Calculated properties

We ran r²SCAN ΔSCF on a P self-interstitial in InP (charge +3, atom: P with 4 P at 2.36 to 2.38 Å, part of the defect) (remark: such values missed their lab check, which had only other elements; one k-point can split like atoms by about 0.3 eV; less sure, as charge may have moved towards the hole) and found that its P 2p BE shift vs. pristine crystal is 3.09 eV and its ΔEB(P 2p) due to final-state effects (vs. the pristine host) is -0.11 eV.
When the vacancy-P pair (Vac_Si–P_C) in 4H-SiC in P63mc, No. 186 (4H polytype, charge -3, on the Si site with 4 C at 1.88 to 1.89 Å and the C site with 4 Si at 1.89 Å, atom: P with 3 Si at 2.18 Å, part of the defect) is calculated with HSE06 ΔSCF on r²SCAN geometries (remark: such values missed their lab check, which had only other elements), the P 2p core-level shift with respect to P_Si in the +1 charge state is -5.37 eV.